Simulation summary

| formula | case | theory | remark | energy of mixing from PtSSe and PtSTe as such sheets [meV/atom] |
|---|---|---|---|---|
| ordered PtSTe0.75Se0.25 | two-dimensional structure | PET-OMat-S (machine-learned potential) | doubtful: the cell and its end members may not have kept one structure | 0.981 |
| ordered PtSTe0.5Se0.5 | two-dimensional structure | PET-OMat-S (machine-learned potential) | doubtful: the cell and its end members may not have kept one structure | -0.156 |
| ordered PtSTe0.25Se0.75 | two-dimensional structure | PET-OMat-S (machine-learned potential) | doubtful: the cell and its end members may not have kept one structure | -1.285 |